DFT results

When I41/amd ThCl4(101) on Pm-3m BaSnO3(110) is calculated with r2SCAN+rVV10, the work per unit area to separate the interface into two free surfaces is 1.34 J/m2, the d$_{min}$ (film–substrate) is 2.13 Å and the potential step due to the interface dipole is 0.732 eV.
We ran r2SCAN+rVV10 on CaTiO$_{3}$(010) on Bi$_{2}$TeO$_{6}$(010) and found that its work per unit area to separate the interface into two free surfaces is 1.82 J/m2, its d$_{min}$ (film–substrate) is 2.31 Å and its potential step due to the interface dipole is -3.02 eV.
When monoclinic HfZrO$_{4}$(001) [ferroelectric hafnia (100)] on MgS(100) is calculated with r2SCAN+rVV10, the work per unit area to separate the interface into two free surfaces is 1.83 J/m2, the d$_{min}$ (film–substrate) is 1.94 Å and the potential step due to the interface dipole is 0.806 eV.
We ran r2SCAN+rVV10 on SnSb$_{2}$Te$_{4}$(0001) on KTbS$_{2}$(10$\bar{1}$1) and found that its work per unit area to separate the interface into two free surfaces is 0.227 J/m2, its d$_{min}$ (film–substrate) is 3.23 Å and its potential step due to the interface dipole is 0.747 eV.
When RuAl(110) on NbIr(110), coincidence cell 3 is calculated with r2SCAN+rVV10, the work per unit area to separate the interface into two free surfaces is 5.10 J/m2, the d$_{min}$ (film–substrate) is 2.45 Å and the V$_{CPD}$ is 0.198 eV.
When P6/mmm TaB2(10-11) on Pnma NdRhO3(100) is calculated with r2SCAN+rVV10 (remark: this method failed a lab check: work of separation), the work per unit area to separate the interface into two free surfaces is 2.87 J/m2.
When Li(100) on Mn$_{2}$Au(110) is calculated with r2SCAN+rVV10, the work per unit area to separate the interface into two free surfaces is 1.72 J/m2, the d$_{min}$ (film–substrate) is 2.54 Å and the V$_{CPD}$ is -1.62 eV.
We ran r2SCAN+rVV10 on NiSb$_{2}$(010) on BaWO$_{4}$(001), coincidence cell 4 (remark: this method failed a lab check: work of separation) and found that its work per unit area to separate the interface into two free surfaces is 0.288 J/m2.
We ran r2SCAN+rVV10 on MgTiO$_{3}$(01$\bar{1}$2) on CuBSe$_{2}$(101), coincidence cell 2 and found that its work per unit area to separate the interface into two free surfaces is 0.801 J/m2, its d$_{min}$ (film–substrate) is 1.38 Å and its potential step due to the interface dipole is -1.23 eV.
When LiI(100) on MoSe$_{2}$(0001) is calculated with r2SCAN+rVV10, the work per unit area to separate the interface into two free surfaces is 0.245 J/m2, the d$_{min}$ (film–substrate) is 3.84 Å and the potential step due to the interface dipole is -0.121 eV.
We ran r2SCAN+rVV10 on Sn(110) on Ru$_{7}$B$_{3}$(10$\bar{1}$0) and found that its work per unit area to separate the interface into two free surfaces is 3.07 J/m2, its d$_{min}$ (film–substrate) is 2.44 Å and its V$_{CPD}$ is -0.292 eV.
We ran r2SCAN+rVV10 on PtS$_{2}$(0001) on Li$_{3}$TaO$_{4}$(001) and found that its work per unit area to separate the interface into two free surfaces is 0.411 J/m2, its d$_{min}$ (film–substrate) is 2.75 Å and its potential step due to the interface dipole is -0.107 eV.
When Tc(0001) on ZnSnP$_{2}$(110), coincidence cell 2 is calculated with r2SCAN+rVV10 (remark: this method failed a lab check: work of separation), the work per unit area to separate the interface into two free surfaces is 2.71 J/m2.
When orthorhombic perovskite-structured LaScO$_{3}$(100) covered by Au(001) is calculated with r2SCAN+rVV10 (remark: this method failed a lab check: a work of adhesion's change between two substrates), the reversible work per unit area to separate the interface into two free surfaces is 0.960 J/m2, the interfacial work of adhesion (bounded above by 2γ of the metal) is 0.962 J/m2 and the contact angle (CA) is 108 °.
We ran r2SCAN+rVV10 on Fm-3m Au(111) on Fm-3m Al(100), fit 4 and found that its work per unit area to separate the interface into two free surfaces is 2.70 J/m2, its d$_{min}$ (film–substrate) is 2.46 Å and its V$_{CPD}$ is 0.858 eV.
We ran r2SCAN+rVV10 on C2/m Ta2Te3(20-1) on P63/mmc Ru(0001) and found that its work per unit area to separate the interface into two free surfaces is 1.59 J/m2, its d$_{min}$ (film–substrate) is 2.57 Å and its V$_{CPD}$ is -0.264 eV.
We ran r2SCAN+rVV10 on ZrB$_{12}$(100) on Ba$_{3}$GeO(010) (remark: this method failed a lab check: work of separation) and found that its work per unit area to separate the interface into two free surfaces is 1.68 J/m2.
We ran r2SCAN+rVV10 on R-3m NiBr2(0001) on Fm-3m BaF2(111) and found that its work per unit area to separate the interface into two free surfaces is 0.210 J/m2, its d$_{min}$ (film–substrate) is 3.17 Å and its potential step due to the interface dipole is 0.0961 eV.
When cubic GeTe(111) on AlNbO$_{4}$(001), coincidence cell 2 is calculated with r2SCAN+rVV10, the work per unit area to separate the interface into two free surfaces is 0.335 J/m2, the d$_{min}$ (film–substrate) is 2.74 Å and the potential step due to the interface dipole is -0.0508 eV.
We ran r2SCAN+rVV10 on AlInN$_{2}$(100) [wurtzite (11-20)] on SrF$_{2}$(110) and found that its work per unit area to separate the interface into two free surfaces is 1.06 J/m2, its d$_{min}$ (film–substrate) is 1.78 Å and its potential step due to the interface dipole is 2.62 eV.
When MnF$_{2}$(100) on SnO$_{2}$(100), coincidence cell 2 is calculated with r2SCAN+rVV10, the work per unit area to separate the interface into two free surfaces is 2.22 J/m2, the d$_{min}$ (film–substrate) is 2.02 Å and the potential step due to the interface dipole is -0.479 eV.
When Zr$_{9}$S$_{2}$(001) on TiC(100) is calculated with r2SCAN+rVV10, the work per unit area to separate the interface into two free surfaces is 3.15 J/m2, the d$_{min}$ (film–substrate) is 2.18 Å and the V$_{CPD}$ is -0.970 eV.
We ran r2SCAN+rVV10 on YPtSb(100) on ThOTe(001) and found that its work per unit area to separate the interface into two free surfaces is 0.832 J/m2, its d$_{min}$ (film–substrate) is 2.68 Å and its potential step due to the interface dipole is -0.330 eV.
We ran r2SCAN+rVV10 on InP(110) on K$_{2}$Te(110) and found that its work per unit area to separate the interface into two free surfaces is 0.575 J/m2, its d$_{min}$ (film–substrate) is 2.96 Å and its potential step due to the interface dipole is 1.81 eV.